First-principles data

Task: estimate the DFT (r2SCAN) result for Sn₂Ti₆As [P6̄2m].
Answer: bulk elastic modulus 126 GPa

Task: estimate the DFT (r2SCAN) result for CdAg₃Mg₆ [P2₁/m].
Answer: bulk elastic modulus 58 GPa

Q: What does r²SCAN+U give for KBaFeO3 [Cmce]?
A: The bulk elastic modulus is 58 GPa.

Q: What does DFT (r2SCAN) give for ordered Mn₃Ge₀.₅Si₀.₅ [P4/mmm]?
A: The bulk elastic modulus is 139 GPa.

Task: estimate the DFT (r2SCAN) result for ordered Cd₀.₈Zn₀.₂S [Cmc2₁].
Answer: bulk elastic modulus 63 GPa

Q: What does DFT (r2SCAN) give for Pt₃Ca [Pm3̄m]?
A: The bulk elastic modulus is 161 GPa.

Task: estimate the r²SCAN+rVV10 result for GaLa₆Si₂ [P6̄2m].
Answer: bulk elastic modulus 53 GPa

Task: estimate the DFT (r2SCAN) result for Ni₂₁Lu₂B₆ [Fm3̄m].
Answer: bulk elastic modulus 224 GPa

Task: estimate the r²SCAN+U result for Sr16CdCo7Te8O48 [P-1].
Answer: bulk elastic modulus 137 GPa

Q: What does r²SCAN+rVV10 give for InGe₂Bi [I4̄2d]?
A: The bulk elastic modulus is 49 GPa.

Task: estimate the DFT (r2SCAN) result for W₂NdRbO₈ [C2/c].
Answer: bulk elastic modulus 96 GPa

Task: estimate the DFT (r2SCAN) result for fluorite-type RaF₂.
Answer: bulk elastic modulus 55 GPa